First-principles data

crystal & case & theory & remark & ⁷¹Ga quadrupole coupling constant (C_Q) [MHz] \\
\hline
non-crystalline Ga-Zn oxide of metal composition Ga:Zn = 5:1 & Ga atom (bonded to 5 O; 3.54 Å from the defect) at an O vacancy holding two H (charge 0; as two H on metals; the missing O was bonded to 3 Ga; nearest metals Ga at 1.7 Å, Ga at 1.9 Å, Ga at 2.1 Å, Zn at 2.9 Å and Ga at 3.0 Å) & HSE06 on r2SCAN geometries & such values missed their lab check; a learned potential made the glass; the sign means little, as η is near 1 & 19.2 \\
non-crystalline Ga-Zn oxide of metal composition Ga:Zn = 2:1 & Ga atom (bonded to 4 O; 3.31 Å from the defect) at an O vacancy (charge 0; the missing O was bonded to 3 Ga; nearest metals Ga at 1.4 Å, Ga at 2.2 Å, Ga at 2.8 Å, Zn at 3.3 Å and Ga at 3.3 Å) & LAK on r2SCAN geometries & such values missed their lab check; a learned potential made the glass & -13.6 \\